First-principles data

Formula  Case  Method  Remark  Result
Cl-decorated V_S near the interface between amorphous Al2O3 and monolayer MoS2  at a depth of 1.5 Å in single-layer MoS2 from interface 1  r2SCAN+rVV10  one site in one model; not checked against measurements  binding energy (positive if bound) relative to a free Cl atom (charge 0 before and after) 3.35 eV; binding energy (positive if bound) relative to a free Cl atom (Fermi level at the VBM of monolayer MoS2) 4.69 eV; binding energy (positive if bound) relative to a free Cl atom (Fermi level at mid-gap of monolayer MoS2) 3.83 eV
an O vacancy with added Cl near the interface of SiO2 on Si3N4  0.2 Å into the amorphous Si3N4 from interface 1  HISS  one site in one model; the defect moves or rebonds away from this site; not checked against measurements  binding energy (positive if bound) relative to a free Cl atom (charge +1 before and after) 4.74 eV; binding energy (positive if bound) relative to a free Cl atom (Fermi level at the VBM of amorphous Si3N4) 3.93 eV; binding energy (positive if bound) relative to a free Cl atom (Fermi level at mid-gap of amorphous Si3N4) 1.85 eV
V_N–Cl complex near the SiO2/GaN(1-100) interface  at a depth of 0.5 Å in the GaN from interface 1  DFT-r2SCAN  one site in one model; the defect moves or rebonds away from this site; includes a wider rearrangement of the stack; not checked against measurements  binding energy (positive if bound) relative to a free Cl atom (Fermi level at the VBM of GaN) 2.11 eV